We ran TASK on Ta$_5$Ni (C2/m, No. 12) and found that its calculated E$_g$ is 0.00 eV.
We ran optB88-vdW on Hf$_4$ZrS$_9$Te (P3m1, No. 156) and found that its calculated E$_g$ is 0.00 eV.